Computed values

Within r²SCAN+rVV10, the polar Pca2₁ phase of HfO2 with 6.25 cat.% Yb and compensating vacancies on 1.56% of O sites (fully relaxed, single Hf30Yb2O63 SQS) is found to have a mean Born charge of ytterbium of 3.86 e, a mean Born charge of hafnium of 5.17 e and a mean Born charge of oxygen of -2.58 e.
Within r²SCAN+rVV10, Hf0.5Zr0.5O2 in the tetragonal P42/nmc structure with Yb replacing 18.8% of the cations, charge-balanced by vacancies on 4.69% of the O sites (fully relaxed, single Hf13Zr13Yb6O61 SQS) (remark: nearer to cubic than to tetragonal) is found to have a mean Born charge of ytterbium of 3.90 e, a mean Born charge of hafnium of 5.19 e, a mean Born charge of zirconium of 5.33 e and a mean Born charge of oxygen of -2.63 e.
Yb-doped monoclinic ZrO2 (P21/c) with Yb on 12.5% of cation sites and charge-compensating vacancies on 3.12% of O sites (fully relaxed, single Zr28Yb4O62 SQS) was studied in r²SCAN+rVV10, where its mean Born charge of ytterbium equals 3.82 e, its mean Born charge of zirconium equals 5.22 e and its mean Born charge of oxygen equals -2.60 e.